First-principles data

the aqueous reaction HF + Sn(OH)3(NHSn(OH)3) → Sn(OH)3(NH2) + SnF(OH)3, undissociated molecules at 1 mol/L in pure water, no explicit solvent | LC-ωPBE-D3(BJ)/SMD//B3LYP-D4 (remark: checked against only a few measurements; the continuum hydrates HF too weakly) | free energy of reaction ΔG_r (T = 25 °C) -41.1 kJ mol⁻¹
CH₂C(OH)CHCO on Ni(111) | detailed balance with unit sticking on optB88-vdW//rev-vdW-DF2 (remark: the same calculation in rev-vdW-DF2 missed its lab check on binding energies) | log10 k_des (s⁻¹) at 200 °C -5.4 | log10 k_des (s⁻¹) at 300 °C -1.1 | log10 k_des (s⁻¹) at 400 °C 1.8
Cu in Fm3̄m, cubic, interstitial phosphorus atom | r2SCAN + defect scattering theory (remark: a host atom left its site as it relaxed) | specific residual resistivity (dilute limit) 9.39 μΩ cm per at.%
Co(tmeda)Cl2 adsorbed on Si-terminated CoSi2(111), tmeda: tetramethylethylenediamine | detailed balance with unit sticking on r2SCAN+rVV10//rev-vdW-DF2 (remark: the same calculation in rev-vdW-DF2 missed its lab check on binding energies; some starts fell apart, so it may be short-lived) | log10 k_des (s⁻¹) at 200 °C -1.6 | log10 k_des (s⁻¹) at 300 °C 1.7 | log10 k_des (s⁻¹) at 400 °C 4.1
gaseous HfCp(OH)2, name: (cyclopentadienyl)dihydroxohafnium | ωB97M-V//ωB97X-D3(BJ) | ΔE_relax (cation, neutral geometry → cation geometry) -0.12 eV
ligand redistribution SiHCl₃(g) + BH₃(g) → SiH₂Cl₂(g) + BH₂Cl(g) | ωB97M-V//ωB97X-D3(BJ) (remark: not checked against measurements) | Δ_rH(298 K) -4.0 kJ mol⁻¹ | Gibbs free energy change for the reaction at 100 °C and 1 bar -11.1 kJ mol⁻¹ | Gibbs free energy change for the reaction at 200 °C and 1 bar -12.8 kJ mol⁻¹ | Gibbs free energy change for the reaction at 300 °C and 1 bar -14.4 kJ mol⁻¹ | Gibbs free energy change for the reaction at 400 °C and 1 bar -16.0 kJ mol⁻¹
an N dangling bond (backed by three Ga) near the interface of Al2O3 on GaN(0001), 1.1 Å into the GaN from interface 2, the N face, (000-1), of GaN against Al2O3, total charge 0, reaction: N• + H2 → N-H + H | DFT-HSE06 (remark: one path at one site in one model; the released atom ends up bonded, not free; not checked against measurements) | final-state energy relative to the isolated neutral dangling bond and gas-phase H₂ -0.16 eV | asymptotic reaction energy (separated reactants to separated products) -0.32 eV
surface step AlH(CH₃)₂Cl* + NiCl* → AlH(CH₃)Cl* + Ni(CH₃)Cl* on the Al/Ni-terminated (110) face of NiAl | rev-vdW-DF2 (remark: this method puts whole depositions too far uphill) | reaction energy with each species adsorbed separately -0.92 eV